HSE06 predicts that the (100) AlAg surface (space group C2/m) (film thickness 8.2 Å) has a calculated E<sub>g</sub> of 0.00 eV.